DFT results

Within GGA-PBE, willemite-II silicon nitride [I$\bar{4}$3d] (+0.8% uniaxial strain along [001]) (remark: doubtful: the k-points may have missed a band edge, or a crossing of bands) is found to have an electron effective mass of 0.71 m_e. In experiments on Si3N4 (amorphous), the electron mass is 0.5 m_e (film, approximate value).
monoclinic manganese iodide (MnI$_2$) [C2/m] (+1.6% uniaxial strain along [010], other dimensions held) was studied in rev-vdW-DF2 (remark: doubtful), where its electron effective mass equals 1.46 m_e.
orthorhombic SnGe$_2$O$_6$ [C222] was studied in LDA, where its electron effective mass equals 0.39 m_e.
Within GGA-PBE, monoclinic Cd$_2$SSe [Pm] is found to have an electron effective mass of 0.09 m_e.
Within optB88-vdW, Sn2Pt2S7Se [Cm] (-1.5% uniaxial strain along [100]) is found to have an electron effective mass of 0.49 m_e.
Within GGA-PBE, monoclinic Sc$_2$BiAlO$_6$ [Cm] is found to have an electron effective mass of 1.07 m_e.
Within r²SCAN, a nanosheet of platinum diselenide (PtSe$_2$) (+1% uniaxial strain in its plane, at right angles to a shortest lattice vector, other dimensions held) (remark: doubtful) is found to have an electron effective mass of 0.31 m_e.
InGa3S4 [P3m1] (on the lattice of InGa3Se4) was studied in PBEsol+D3(BJ), where its electron effective mass equals 0.16 m_e.
Within GGA-PBEsol, hexagonal NaLiSe$_2$ [P6$_3$/mmc] (on the lattice of NaLiS2) is found to have an electron effective mass of 0.49 m_e.
Within LDA, InGaAl2N4 [P-42m, #111] (-1.6% strain applied along the [001] axis) is found to have an electron effective mass of 0.22 m_e.
Within LDA (VWN), tetragonal BaAl$_2$HfO$_6$ [P4/mmm] is found to have an electron effective mass of 0.53 m_e.
tetragonal LiLaMo$_2$O$_8$ [I$\bar{4}$] (at 4 GPa) was studied in GGA-PBEsol (remark: doubtful), where its electron effective mass equals 4.49 m_e.